r2SCAN+rVV10 gives NaCdInCl₄ in P2₁/m an occupied Cl 3p band centre relative to the VBM of -2.33 eV.
r2SCAN+rVV10 gives Cs2CeI4Br2 in C2/m an occupied I 5p band centre relative to the VBM of -1.15 eV, a Br 4p electron count per atom (filled states) of 5.4 and an occupied Br 4p band centre relative to the VBM of -1.76 eV.